{"compound": "ZnAl2O4 spinel", "space_group": "Fd-3m", "system": "uniaxial strain ε = +1% along [110]", "method": "LAK", "remark": "doubtful", "hole mass (harmonic mean over directions) [m_e]": 1.005}
{"compound": "Ba4Ca2SnGeTe8", "space_group": "C2/m", "method": "LDA", "remark": "doubtful", "hole mass (harmonic mean over directions) [m_e]": 0.638}
{"compound": "MgHgZn2TeSe3", "space_group": "Cm", "system": "+1.5% (001) biaxial strain", "method": "PBEsol", "hole mass (harmonic mean over directions) [m_e]": 0.203, "energy relative to the unstrained cell [meV/atom]": 1.835, "mean in-plane stress, positive in tension [GPa]": 0.777}
{"compound": "Sr2Ca2Sb2Te", "space_group": "I4/mmm", "method": "r2SCAN", "hole mass (harmonic mean over directions) [m_e]": 0.326}
{"compound": "BeSnPAs", "space_group": "I212121", "method": "r2SCAN", "hole mass (harmonic mean over directions) [m_e]": 0.202}
{"compound": "TiO2", "space_group": "P63/mmc", "method": "PBEsol", "remark": "doubtful", "hole mass (harmonic mean over directions) [m_e]": 1.421, "observed": "TiO2 (anatase, I41/amd): hole mass = 0.8 m_e (298 K)"}
{"compound": "XeC2O4F2", "space_group": "C2/m", "method": "rMS-RPBEl", "remark": "doubtful", "hole mass (harmonic mean over directions) [m_e]": 5.610}
{"compound": "Pb2Mg2SSe3", "space_group": "P4mm", "method": "r2SCAN", "hole mass (harmonic mean over directions) [m_e]": 0.304}
{"compound": "InAl4P2As3", "space_group": "Imm2", "method": "vdW-DF", "hole mass (harmonic mean over directions) [m_e]": 0.407}
{"compound": "Pb2SnTiO6", "space_group": "Fm-3m", "system": "+1.5% (001) biaxial strain", "method": "r2SCAN", "hole mass (harmonic mean over directions) [m_e]": 0.530, "energy relative to the unstrained cell [meV/atom]": 5.336, "mean in-plane stress, positive in tension [GPa]": 4.602}
{"compound": "LiYTi2O6", "space_group": "R3", "system": "uniaxially strained by +1% along [11-20], zero transverse strain", "method": "PBEsol", "remark": "doubtful", "hole mass (harmonic mean over directions) [m_e]": 7.236}
{"compound": "Ca4SnGeSe6", "space_group": "C2/m", "method": "SCAN+rVV10", "hole mass (harmonic mean over directions) [m_e]": 0.337}